DFT results

With r²SCAN+rVV10 with HSE06 band edges, we obtain for P-4m2 InGaSb2(100) [zincblende (110)] on F-43m InAs(110) a valence offset (film less substrate) of 0.665 eV and a conduction offset (film less substrate) of 0.487 eV.